beta-tellurium trioxide, pressure: 2 GPa
functional: PBEsol
lowest optical phonon at the zone centre (negative if imaginary): 199.0 cm⁻¹
mean lattice thermal conductivity at 300 K: 52.71 W/(m K)
lattice thermal conductivity across the c axis at 300 K: 44.88 W/(m K)
lattice thermal conductivity along the c axis at 300 K: 68.36 W/(m K)
mean lattice thermal conductivity at 300 K with a single isotope of each element: 54.59 W/(m K)

Y3NiGa3Si2 (P-62m)
functional: HSE06
lowest optical phonon at the zone centre (negative if imaginary): 112.5 cm⁻¹

Ba$_{2}$O$_{5}$RbTa (Immm), +1.6% equibiaxial strain in (010), other strain components zero
functional: r²SCAN
lowest optical phonon at the zone centre (negative if imaginary): -72.19 cm⁻¹
mean electronic relative permittivity: 3.815
long-wavelength refractive index (mean over directions): 1.953

Mo2STe3 (P-3m1), -2% biaxial strain in the (0001) plane
functional: BEEF-vdW
lowest optical phonon at the zone centre (negative if imaginary): 13.75 cm⁻¹